Simulation summary

| crystal | symmetry | system | method | result | expt. |
|---|---|---|---|---|---|
| Si2O3(OH)2·3H2O | P1 | - | r2SCAN+rVV10 | density 1.68 g/cc; atomization energy per atom 4.54 eV atom⁻¹ | - |
| orthorhombic CoF<sub>6</sub>OW | Imm2, no. 44 | - | GGA-PBE | density 4.69 g/cc; energy relative to competing phases 71 meV/atom; atomization energy per atom 4.86 eV atom⁻¹ | - |
| orthorhombic BrClCu | Cmc2<sub>1</sub>, no. 36 | - | r2SCAN+D4 | density 4.18 g/cc; energy relative to competing phases 2 meV/atom | - |
| monoclinic AgC<sub>4</sub>LiMg | C2, no. 5 | - | r²SCAN | density 2.98 g/cc; atomization energy per atom 4.85 eV atom⁻¹ | - |
| Ti2CN | P4/mmm | no spin | r²SCAN | density 5.17 g/cc; atomization energy per atom 6.94 eV atom⁻¹; D(E<sub>F</sub>) 0.31 per eV per atom | - |
| Cs2CdTe2 | Cmc21 | - | GGA-PBE | density 4.52 g/cc; energy relative to competing phases 33 meV/atom; atomization energy per atom 2.25 eV atom⁻¹ | - |
| UIr2Zn3 | P6/mmm | - | GGA-PBE | density 13.55 g/cc; energy relative to competing phases 82 meV/atom; atomization energy per atom 4.31 eV atom⁻¹; D(E<sub>F</sub>) 1.20 per eV per atom | - |
| rhombohedral Cl<sub>2</sub>Pd | R3m, no. 160 | - | GGA-PBE | density 2.80 g/cc; energy relative to competing phases 20 meV/atom; atomization energy per atom 2.71 eV atom⁻¹ | Cl2Pd (orthorhombic, Pnnm): density 4 g/cm³ (291 K); Cl2Pd (phase not stated): cohesive energy 2.83 eV per atom (heats of formation) |
| Nb3Co2Ni4Ga3 | P-3m1 | - | GGA-PBE | density 8.69 g/cc; energy relative to competing phases 24 meV/atom; atomization energy per atom 5.14 eV atom⁻¹; D(E<sub>F</sub>) 0.57 per eV per atom | - |
| tetragonal P<sub>2</sub>Pa | P4/nmm, no. 129 | - | r²SCAN | density 8.29 g/cc; energy relative to competing phases 6 meV/atom; atomization energy per atom 5.54 eV atom⁻¹; D(E<sub>F</sub>) 0.54 per eV per atom | - |
| tetragonal CoI<sub>4</sub>K | P4/nbm, no. 125 | - | r2SCAN+rVV10 | density 4.18 g/cc; energy relative to competing phases 65 meV/atom; atomization energy per atom 2.58 eV atom⁻¹ | - |
| tetragonal AlSi<sub>2</sub>Zr<sub>2</sub> | P4/mbm, no. 127 | - | r²SCAN | density 5.13 g/cc; energy relative to competing phases 107 meV/atom; atomization energy per atom 5.55 eV atom⁻¹; D(E<sub>F</sub>) 0.75 per eV per atom | - |
| monoclinic In<sub>2</sub>Mg<sub>3</sub>Te<sub>6</sub> | C2, no. 5 | - | GGA-PBE | density 4.46 g/cc; energy relative to competing phases 15 meV/atom; atomization energy per atom 2.77 eV atom⁻¹ | - |
| tavorite-type FeHO<sub>5</sub>S | C2/c, no. 15 | - | r2SCAN+U+rVV10 | density 3.26 g/cc; energy relative to competing phases -17 meV/atom | - |
| FeGeO3 | P1 | - | r2SCAN+U | density 5.77 g/cc; energy relative to competing phases 20 meV/atom | - |
| monoclinic Cu<sub>2</sub>Fe<sub>2</sub>Mn<sub>2</sub>PbS<sub>7</sub> | C2, no. 5 | - | r²SCAN | density 4.52 g/cc; energy relative to competing phases 65 meV/atom; atomization energy per atom 4.02 eV atom⁻¹ | - |
| orthorhombic CuI<sub>2</sub>O<sub>2</sub>Rb<sub>4</sub> | Ibam, no. 72 | - | r2SCAN+rVV10 | density 4.00 g/cc; energy relative to competing phases 57 meV/atom; atomization energy per atom 3.15 eV atom⁻¹ | - |
| tetragonal Re<sub>2</sub>V | I4/mmm, no. 139 | - | r²SCAN | density 16.60 g/cc; energy relative to competing phases 39 meV/atom; atomization energy per atom 6.84 eV atom⁻¹; D(E<sub>F</sub>) 0.66 per eV per atom | - |
| tetragonal As<sub>2</sub>CaOs<sub>2</sub> | I4/mmm, no. 139 | - | r2SCAN+rVV10 | density 10.50 g/cc; energy relative to competing phases 248 meV/atom; atomization energy per atom 5.46 eV atom⁻¹; D(E<sub>F</sub>) 0.28 per eV per atom | - |
| hexagonal BCLi | P6<sub>3</sub>/mmc, no. 194 | - | rev-vdW-DF2 | density 2.17 g/cc; energy relative to competing phases -85 meV/atom | - |
| Ba3PtPo2 | P-3m1 | - | r2SCAN+rVV10 | density 6.99 g/cc; energy relative to competing phases 95 meV/atom; atomization energy per atom 4.38 eV atom⁻¹ | - |
| monoclinic LaN<sub>3</sub>W | C2/c, no. 15 | - | r²SCAN | density 5.98 g/cc; energy relative to competing phases 129 meV/atom; atomization energy per atom 6.34 eV atom⁻¹ | - |
| Heusler Ni<sub>2</sub>SnYb | - | - | r²SCAN | density 10.42 g/cc; energy relative to competing phases 117 meV/atom; atomization energy per atom 3.98 eV atom⁻¹; D(E<sub>F</sub>) 1.80 per eV per atom | - |
| tetragonal Na<sub>2</sub>P<sub>2</sub>V | P-4m2, no. 115 | - | r²SCAN | density 2.57 g/cc; energy relative to competing phases 228 meV/atom; atomization energy per atom 3.15 eV atom⁻¹; D(E<sub>F</sub>) 0.24 per eV per atom | - |